Computed values

Crystal; Symmetry; Case; Functional; Remark; Result
Ti4V2CN; P-3m1; -; r²SCAN; -; average volume per atom 13 A^3/atom
CsZnCdBO3Cl2; R3; -; r²SCAN; -; "mean electronic dielectric constant ε_∞ 2.421; long-wavelength refractive index n_∞ averaged over polarisation directions 1.556; double refraction (n_e − n_o) -0.003"
Cu2GeTe3; Imm2; ε_[001] = -0.75%, uniaxial; HISS; -; average DOS within approximately ±0.2 eV of the Fermi level 0.033 states/eV per atom
Sn3InO; Pm-3m; -; SevenNet-l3i5 (machine-learned potential); -; average volume per atom 23 A^3/atom
RbNaMg2As2; P4mm; -; SG4; -; "modulus of rigidity (Hill average) 14.66 GPa; Hill-averaged Young's modulus 36.36 GPa; second-order elastic constant C11 68.85 GPa; second-order elastic constant C12 6.72 GPa; second-order elastic constant C13 14.09 GPa"
Ba2Ag2S2Se; C2/m; -; PBEsol; without LO-TO splitting; highest optical phonon frequency at Γ 249 cm^-1
SrOs2O6; P-31m; -; optB86b-vdW; -; average volume per atom 14 A^3/atom
AuAgCl6; R-3; -0.5% (0001) biaxial strain; HSE06; without LO-TO splitting; highest optical phonon frequency at Γ 329 cm^-1
Sr5Te3SSe; Cm; -; r²SCAN; without LO-TO splitting; highest optical phonon frequency at Γ 188 cm^-1
ordered Ga0.5Al0.5N; P3m1; -; RPA@r2SCAN; -; relative total energy (R3m phase taken as zero) -12.40 meV/atom
Cs2AgAuTe2; P-6m2; ε_[0001] = +1%, uniaxial; HSE06; -; "calculated E_g^dir 0.283 eV; E_strain 0.357 meV/atom; σ (uniaxial, tension positive) 0.306 GPa"
TiPt2Ga; P63/mmc; -; HSE06; -; "second-order elastic constant C33 338.1 GPa; second-order elastic constant C44 33.91 GPa; Poisson's ratio from the Hill-averaged bulk and shear moduli 0.366; speed of sound (longitudinal, polycrystalline) 4.621 km/s; transverse sound velocity v_t of the polycrystalline aggregate 2.127 km/s; elastic Debye temperature θ_D 283.7 K"
RhPTe; P213; -; PBEsol; -; average volume per atom 18 A^3/atom
Mg2SiTe3Se; Cm; -; SevenNet-0 (machine-learned potential); doubtful: it relaxed to a cell whose proportions differ from the given one's by over 8%; "modulus of rigidity (Hill average) 9.25 GPa; Hill-averaged Young's modulus 24.49 GPa; frequency of the highest optical mode at Γ in the computed cell 389.6 cm^-1; mixing enthalpy with respect to I-42m Mg2SiSe4 and I-42m Mg2SiTe4 -1.588 meV/atom; Poisson's ratio from the Hill-averaged bulk and shear moduli 0.323; speed of sound (longitudinal, polycrystalline) 2.997 km/s"
TiCuAg; I4mm; -; HSE06; -; calculated electronic band gap 0.0 eV
TaWCo6; P4/mmm; -; r²SCAN; -; ΔE_f 0.0 eV/atom